DFT results

BaSr<sub>3</sub>Pt<sub>4</sub>Te<sub>4</sub> [C2/m] was studied in r²SCAN, where its bulk modulus equals 66 GPa.